{"formula": "(11-20) ZnCd3STe3 surface", "sg": "R3m", "case": "4.4 Å slab", "xc": "HSE12", "ionization energy [eV]": 6.22}
{"formula": "(100) LiNa2PSe4 surface", "sg": "I-4", "case": "3.6 Å slab", "xc": "DFT-r2SCAN", "ionization energy [eV]": 5.72}
{"formula": "(110) RhAgRb2Cl6 surface", "sg": "Fm-3m", "case": "10.5 Å slab", "xc": "MS-B86bl", "ionization energy [eV]": 5.98}
{"formula": "1T-PdSe2", "sg": "P-3m1", "case": "free-standing 2D crystal, number of layers: 1", "xc": "HSEsol", "ionization energy [eV]": 5.83}